Simulation summary

Crystal; System; Theory; Remark; Result
NO adsorbed on the bare (0001) facet of Ti; molecularly adsorbed at 0.84 per nm²; RPBE; "the same calculation in r2SCAN+rVV10 missed its lab check; the slab's magnetism is unchecked; at best metastable, as a reacted form is lower in r2SCAN+rVV10"; adsorption energy (negative if bound) -4.92 eV
gaseous FeF(CO)4; name: tetracarbonylfluoroiron; B2GP-PLYP-D3(BJ)//ωB97X-D3(BJ); not checked against measurements; "vertical ionization energy 9.12 eV; vertical electron affinity 2.29 eV"
the aqueous cleavage of the Si-N bond of Si(NH2)2F-NH2 (a cluster model of silicon nitride) by acid hydrolysis with H3O⁺; 3 further explicit waters, etchant at 1 mol/L, a second alternative to the lowest path found, associative path; ωB97M-V/SMD//B3LYP-D4; "this method missed its lab check; ωB97M-V's Si-N barriers are far below those from measured etch rates"; Gibbs energy barrier at 25 °C (largest rise from the reactants or any minimum reached first) 51.9 kJ/mol
two-atom system of uncharged Ni and Ag in free space; state: lowest found, energy reference: free atoms; scalar-relativistic r2SCAN; not checked against measurements; "interaction energy (0.7 Å apart) 588.3 eV; interaction energy (0.8 Å apart) 348.0 eV; interaction energy (0.9 Å apart) 215.4 eV; interaction energy (1 Å apart) 136.0 eV; interaction energy (1.1 Å apart) 86.14 eV; interaction energy (1.2 Å apart) 54.38 eV"
MoF6 adsorbed on the bare (111) facet of Cu; molecularly adsorbed at 1.14 per nm²; vdW-DF2; -; shortest bond from adsorbate F to surface Cu 2.15 Å
bare rutile TiO2(110); reaction Ti(acac)3* + Hacac(g) → Ti(acac)4* + H* (on O) at a top Ti atom (originally bonded to 5 O), 1.15 nm² cell; HSE06-D3(BJ)//r2SCAN+rVV10; "not checked against measurements; a state may be metastable; crowded by its periodic images; sensitive to the slab's thickness"; reaction energy of the ligand's uptake -0.14 eV
diffusion of the Si vacancy in bulk C54 TiSi2; -; DFT-r2SCAN; this method missed its lab check; migration barrier 0.39 eV
F_O in amorphous In-Ga-Zn-O (In:Ga:Zn = 10:1:1); n-type limit (EF at the CBM), references ½F2 and ½O2; DD-PBE0; "a learned potential made the glass; not checked against measurements; the sites that gave a value needn't be typical; some sites trap no further electrons; some of its traps are shallow in r2SCAN, and may ionise in a larger cell"; standard deviation over sites of the formation energy (charge -1) 0.96 eV